First-principles data

Within DFT-PBEsol, ZnCdO2 in #160 is found to have a length of lattice vector a of 3.359 Å, a lattice parameter c of 17.01 Å, a ρ_calc of 6.289 g/cm³, a nearest-neighbor distance averaged over all atoms of 2.015 Å and a shortest interatomic distance of 1.935 Å.